With PBEsol ΔSCF on r2SCAN+rVV10 geometries, we obtain for an F atom (bonded to C) of intact adsorbed CH2F2 on amorphous HfO2 with 6.7 OH per nm² (coverage 0.84 per nm²) (remark: its lab check passed, but had no case like this; one small patch, and a learned potential made the glass) a F 1s core ionization energy (relative to the vacuum level of the surface with no adsorbate, calibrated using one experimental peak) of 692.53 eV. With RPBE ΔSCF on r2SCAN+rVV10 geometries, we obtain for a Hf atom (bonded to 3 N and 5 C) of intact adsorbed HfCp(NMe2)3 on Al(111) (clean surface) (adsorbed at an areal density of 0.91/nm²) (remark: not checked against measurements; the hole is probably overscreened in this small cell; a charge-transfer final state, so the main line may lie higher; less sure for a transition metal in a compound) a core-level Hf 4f7/2 binding-energy shift (relative to Hf bonded to 3 N and 5 C in gaseous HfCp(NMe2)3, after adding the adsorbate-free surface's work function) of 0.09 eV. Calculations on the O atom (of those within 4 Å) whose 1s level changes most at an O vacancy (charge 0) in indium gallium oxide (amorphous, 2 In per 1 Ga) with HSE06 on r2SCAN geometries (remark: such values missed their lab check; a learned potential made the glass; some sites may ionize in a larger cell; some sites aren't minima in HSE06; some sites include a lasting rearrangement of the glass) yield an average absolute ¹⁷O quadrupole coupling constant C_Q for the 8 sites where O is bonded to 3 In and 1 Ga of 2.76 MHz, a size of the quadrupole coupling C_Q of ¹⁷O, mean over the 3 sites where it's bonded to 4 In of 3.42 MHz and an average absolute ¹⁷O quadrupole coupling constant C_Q for the 5 sites where O is bonded to 1 In and 2 Ga of 4.42 MHz. With PBEsol (partly with r2SCAN force constants) + T-matrix and Boltzmann transport, we obtain for a Pt substitutional on Ga (Pt$_{\mathrm{Ga}}$) in wurtzite gallium nitride [P6$_3$mc] (charge state -1, 2 unpaired electrons, free-carrier scattering neglected, defect concentration 1 × 10²⁰ cm⁻³, directionally averaged) (remark: the same calculation in r2SCAN missed its lab check on dopants that give free carriers; leaves out scattering by the defect's spin or reorientation) a LTC at 300 K with the defect modelled solely by its mass difference ΔM of 105 W m⁻¹ K⁻¹. Calculations on random substitution of aluminum by chlorine in cubic Al3Sc (scandium trialuminide) [Pm-3m, No. 221] (16% of Al sites, equivalent to 12.0 per 100 total lattice sites) with PBEsol (remark: many defects may have changed form on relaxing) yield a typical Cl–Cl NN distance of 2.99 Å, a typical d$_{NN}$(Cl→Sc) of 2.59 Å, a typical d$_{NN}$(Cl→Al) of 2.48 Å, a typical Sc–Sc NN distance of 3.99 Å, a typical d$_{NN}$(Sc→Al) of 2.85 Å and a typical Al–Al NN distance of 2.77 Å. Calculations on interstitial hydrogen near the interface between amorphous HfO$_2$ and monolayer WSe$_2$ (at a depth of 0.4 Å inside the single-layer WSe$_2$ measured from interface 2, with 1 O bond(s) in the +1 charge state and 1 Hf bond(s) in the -1 charge state) with TASK (remark: one site in one model; its depth differs with its charge; the same calculation in HSE06 missed its lab check) yield an effective U for charge state 0 of -2.67 eV. Calculations on the band of the Co-Mo stretch of Mo bonded to two Cl, four Co and O (mixed with the motion of the slab's own bonds; symmetric Co-O stretch of O bonded to two Co and Mo; one mode per cell) at the reacting site after the step MoO2Cl2 → MoOCl2* + O* on Co(0001) (clean) (simulation cell of 0.8 nm²) with rev-vdW-DF2 (remark: the product may have lower forms) yield a mean length of the bonds involved in the stretch of 2.221 Å. With LAK on r2SCAN geometries, we obtain for Ge (Fd-3m) with Cd on 1.56% of the Ge sites (6.8×10²⁰ cm⁻³) (periodic array of neutral dopants, at the undoped r2SCAN lattice, no spin-orbit coupling, conduction band edge taken at L) (remark: not checked against measurements) an E$_V$(doped) − E$_V$(undoped) with the host cores aligned of 0.306 eV, a spectral weight retained by the valence band edge of 77 %, a fraction of the valence band edge state on cadmium of 7.0 %, a ΔE$_C$ on doping (host-core aligned) of 0.069 eV, an unfolded spectral weight of the conduction band minimum of 92 % and a Cd character of the CBM of 0.3 %. With LAK on r2SCAN geometries, we obtain for an O atom (bonded to 1 In, 1 Ga and 1 Zn; 3.04 Å from the defect) at an O vacancy holding one H (charge -1; as H on metal; the missing O was bonded to 1 Ga and 2 Zn; nearest metals Zn at 1.2 Å, Zn at 1.8 Å, Ga at 1.9 Å, Zn at 3.3 Å and Ga at 3.8 Å) in underdense amorphous InGaZnO$_4$ of density 5.53 g/cm³ (remark: such values missed their lab check; a learned potential made the glass; it may ionize in a larger cell; metals trap two of the electrons, and in HSE06 such forms are almost never as stable as charge +1) a ¹⁷O NMR quadrupolar coupling parameter C_Q of 4.36 MHz. Calculations on one H2 molecule in a-In$_2$O$_3$ (lowest-energy site in one cell, centered 2.14 Å from the nearest atom of the pristine glass, shortest contact H–O 1.98 Å) with r2SCAN on r2SCAN+rVV10 geometries (remark: not checked against measurements; a learned potential made the glass; for the intact gas, which may also react with the glass) yield an energy of solution from the gas phase (negative if energetically favourable) of 0.72 eV. Calculations on the first transition state in the aqueous cleavage of the In-P bond of In(OH)2(H2O)-PH2 (a cluster model of InP) by acid hydrolysis with H3O⁺ (4 further explicit waters, etchant at 1 mol/L, hydrolysis; at this point: H transfer) with B3LYP-D4/C-PCM yield a distance between the central In and the leaving P of 2.528 Å and an imaginary frequency (absolute value) of 1100 cm^-1. Calculations on a Ga atom (bonded to 5 O; 2.96 Å from the defect) at interstitial H (charge -1; as a hydroxyl; nearest metals Zn at 2.2 Å, Zn at 2.5 Å, Ga at 2.7 Å, Ga at 2.8 Å and Ga at 3.0 Å) in gallium zinc oxide (amorphous, 1 Ga per 1 Zn) with LAK on r2SCAN geometries (remark: such values missed their lab check; a learned potential made the glass; metals trap two of the electrons) yield a ⁷¹Ga C_Q of -19.7 MHz.